1. SiO<sub>2</sub> on (001)-oriented Si, Si dangling bond (backed by three Si, a centre of the Pb family) near the interface, 0.9 Å into the Si from interface 1, total charge 0, reaction: Si-Cl + H2O → Si-OH + HCl: HISS (remark: one path at one site in one model; more than one step, with one saddle converged; not checked against measurements) forward barrier 1.63 eV
2. O vacancy near the interface of HfO2/SiO2 on Si(001) (model 2), 0.5 Å into the amorphous SiO2 from interface 1, the upper (001) face of Si against SiO2, total charge 0, reaction: Si-Si + H2O → Si-OH + H-Si: r2SCAN+rVV10 (remark: one path at one site in one model; the bonds that change differ from those named; not checked against measurements) forward barrier 2.43 eV, reverse barrier 2.38 eV, reaction energy (final less initial state) 0.05 eV
3. a regular La-O bond near the interface of amorphous La2O3 on amorphous HfO2, 0.9 Å into the amorphous HfO2 from interface 1, total charge 0, reaction: La-O + H2 → La-H + H-O: RPBE (remark: one path at one site in one model; the H2 is bound to the site; not checked against measurements) forward barrier 0.44 eV, reverse barrier 0.26 eV, reaction energy (final less initial state) 0.18 eV
4. regular silicon–nitrogen bond near the interface of Si<sub>3</sub>N<sub>4</sub> on the polar faces of Al<sub>0.25</sub>Ga<sub>0.75</sub>N, 1.1 Å into the amorphous Si3N4 from interface 2, the N face, (000-1), of Al0.25Ga0.75N against Si3N4, total charge 0, reaction: Si-N + H2 → Si-H + H-N: hybrid DFT (HSE06) (remark: one path at one site in one model; the bonds that change differ from those named; not checked against measurements) forward barrier 2.32 eV, reverse barrier 2.31 eV, reaction energy (final less initial state) 0.02 eV
5. a regular Al-O bond near the interface of Al2O3 on As-terminated In0.5Ga0.5As(001), 1.0 Å into the amorphous Al2O3 from interface 1, the upper As-terminated (001) face of In0.5Ga0.5As against Al2O3, total charge 0, reaction: Al-O + HCl → Al-Cl + H-O: HISS (remark: one path at one site in one model; the bonds that change differ from those named; an end point may not be fully relaxed; more than one step, with one saddle converged; the path dips below its start; not checked against measurements) forward barrier 1.63 eV
6. dangling bond on an N atom bonded to two Ga atoms and one Al atom close to the Al<sub>0.25</sub>Ga<sub>0.75</sub>N(0001)/Al<sub>2</sub>O<sub>3</sub> interface, 1.1 Å into the Al0.25Ga0.75N from interface 2, the N face, (000-1), of Al0.25Ga0.75N against Al2O3, total charge 0, reaction: N-H → bare N + H on a nearby anion: RPBE (remark: one path at one site in one model; no saddle lies above both ends; not checked against measurements) forward barrier 2.06 eV
7. Ga dangling bond back-bonded to three N atoms near the interface of SiO<sub>2</sub> on the polar faces of Al<sub>0.25</sub>Ga<sub>0.75</sub>N, 0.6 Å into the Al0.25Ga0.75N from interface 1, the metal face, (0001), of Al0.25Ga0.75N against SiO2, total charge 0, reaction: among the atoms of Ga• + HF, a step that breaks F-H and forms Al-F and O-H: DFT (r2SCAN) (remark: one path at one site in one model; a more direct path may be much lower; an end point may not be fully relaxed; a doubtful saddle; no saddle lies above both ends; the climb out of an intermediate well exceeds this barrier; more than one step, with one saddle converged; not checked against measurements) forward barrier 0.00 eV
8. oxygen monovacancy in the near-interface region of nitrogen-incorporated SiO<sub>2</sub> on the 4H-SiC polar faces, 0.6 Å into the amorphous SiO2 from interface 2, the C face, (000-1), of 4H-SiC against nitrided SiO2, total charge +1, reaction: among the atoms of Si-H-C, a step that breaks C-H and forms C-Si and O-H: hybrid DFT (HSE06) (remark: one path at one site in one model; a more direct path may be much lower; not checked against measurements) forward barrier 1.30 eV